Simulation summary

* amorphous Ga-Zn oxide (Ga:Zn = 1:5), Zn atom (bonded to 4 O; 3.48 Å from the defect) (the higher in coupling of 2 such) at an O vacancy with one H 2.8 Å away (charge -1; as H on metal; the missing O was bonded to 1 Ga and 2 Zn; the metals nearest to the vacant site are Zn at 1.5 Å, Ga at 1.6 Å, Zn at 1.9 Å, Zn at 3.2 Å and Zn at 3.5 Å): DFT (r2SCAN) (remark: such values missed their lab check; a learned potential made the glass; metals trap two of the electrons, and in HSE06 such forms are almost never as stable as charge +1) ⁶⁷Zn NMR quadrupolar coupling parameter C_Q 20.6 MHz, quadrupolar asymmetry parameter ηQ 0.64
* amorphous Ga-Zn oxide (Ga:Zn = 1:2), Zn atom (bonded to 3 O; to 4 O without the defect; 3.94 Å from the defect) at an O vacancy (charge +2; the missing O was bonded to 3 Zn; nearest metals Zn at 2.1 Å, Zn at 2.7 Å, Zn at 2.7 Å, Ga at 3.2 Å and Zn at 3.3 Å): HSE06 on r2SCAN geometries (remark: such values missed their lab check; a learned potential made the glass; includes a lasting rearrangement of the glass) ⁶⁷Zn NMR quadrupolar coupling parameter C_Q 48.7 MHz
* amorphous InZnO_x (In/Zn = 1/5), Zn atom (bonded to 4 O at 1.92 to 2.08 Å), defect-free, quenched sample 3: HSE06 on r2SCAN geometries (remark: such values missed their lab check; a learned potential made the glass) ⁶⁷Zn NMR quadrupolar coupling parameter C_Q 22.3 MHz